Compound & Symmetry & Case & experimental value & Functional & Result \\
\hline
VTaSe$_{5}$ & I4mm, no. 107 & - & - & revPBE & magnetic moment 0.1 μB/atom \\
Zn$_{3}$Sr$_{2}$BaO$_{6}$ & C2, no. 5 & - & - & rigid-ion Morse (force field) & average volume per atom 16 Å³ per atom \\
Mo$_{3}$Ag & Pm$\bar{3}$m, no. 221 & - & - & DFT-LDA & electronic density of states near the Fermi level (within about 0.2 eV) 0.597 states/eV per atom; mean Fermi velocity ⟨v$_{F}$⟩ 6.427 10⁵ m/s; isotropic shear modulus μ (Hill approximation) 99.02 GPa; Young's modulus (Voigt–Reuss–Hill average) 263.7 GPa; second-order elastic constant C$_{11}$ 319.9 GPa; second-order elastic constant C$_{12}$ 230.9 GPa \\
MnCr$_{3}$Se$_{4}$ & P2/m, no. 10 & uniaxial ε_[100] = +3.6%, ε$_{⊥}$ = 0 & - & DFT (PBEsol) & mean NN distance 2.555 angstrom; shortest center-to-vertex distance in the Se coordination polyhedron 2.531 angstrom; longest Se bond length in the first coordination shell 2.609 angstrom \\
NiAl & P4/nmm & - & NiAl (CsCl structure, Pm-3m): band gap 0 eV (metallic, no gap) & DFT (PBE) & calculated E$_{g}$ 0.0 eV \\
In$_{4}$Te$_{2}$SeS & P3m1, no. 156 & - & - & LAK & calculated E$_{g}$ 0.8 eV \\
HgCs$_{2}$F$_{4}$ & I4/mmm, no. 139 & biaxially strained by +3% in the (001) plane, cell otherwise fixed & - & DFT (PBE) & calculated E$_{g}$ 2.3 eV \\
MoWTaP$_{3}$ & Amm2, no. 38 & +1.2% uniaxial strain parallel to [100] & - & r²SCAN+rVV10+SOC & electronic density of states near the Fermi level (within about 0.2 eV) 0.405 states/eV per atom \\
MoFeMn$_{2}$O$_{6}$ & P1, no. 1 & - & - & PBE+U & average volume per atom 11 Å³ per atom \\
CuSc$_{2}$S$_{3}$Se & P$\bar{6}$m2, no. 187 & - & - & DFT-LDA & calculated E$_{g}$ 0.0 eV \\
MoTe$_{2}$ & - & ultrathin sheet & - & DFT (PBE) & CBM depth below vacuum 3.8 eV \\
ordered In$_{0.75}$Al$_{0.25}$P & P$\bar{4}$3m, no. 215 & biaxially strained by +2.4% in the (001) plane, cell otherwise fixed & - & DFT (PBE) & hole eff. mass (directional harmonic avg.) 0.148 mₑ; strain energy 12.47 meV/atom; average in-plane normal stress (+ tensile, − compressive) 3.122 GPa \\